Calculations on V2Se5 (Pbam) with GGA-PBE yield a density of states within about 0.4 eV of the Fermi level of 0.689 states/eV per atom.
Calculations on Ni8GeSi7 (Cm) (biaxial ε∥ = -0.8%, (001) plane) with r²SCAN yield a density of states within about 0.4 eV of the Fermi level of 0.265 states/eV per atom and a mean in-plane stress, positive in tension of -2.263 GPa.
With GGA-PBE, we obtain for LaNi2Zn (P63/mmc) (+3% biaxial strain in the (10-10) plane) a density of states within about 0.4 eV of the Fermi level of 0.700 states/eV per atom, an energy relative to the unstrained cell of 12.74 meV/atom and a mean in-plane stress, positive in tension of 4.019 GPa.
Calculations on HfTi3Si4 (Pmn2_1) (biaxial ε∥ = -0.5%, (001) plane) with PW91 (remark: doubtful: the average over energy may be far from the value at the Fermi level itself, and can even change the other way) yield a density of states within about 0.4 eV of the Fermi level of 0.390 states/eV per atom.
With GGA-PBE, we obtain for NbSi5C6 (P3m1) a density of states within about 0.4 eV of the Fermi level of 0.200 states/eV per atom.
Calculations on LaCu4Al8 (I4/mmm) with r²SCAN yield a density of states within about 0.4 eV of the Fermi level of 0.259 states/eV per atom.
With GGA-PBE, we obtain for HfFe2InSb (I4mm) a density of states within about 0.4 eV of the Fermi level of 0.712 states/eV per atom and a largest spin moment on one atom of 2.560 μB.
Calculations on Ru2PtAg (P3m1) with LDA yield a density of states within about 0.4 eV of the Fermi level of 0.669 states/eV per atom.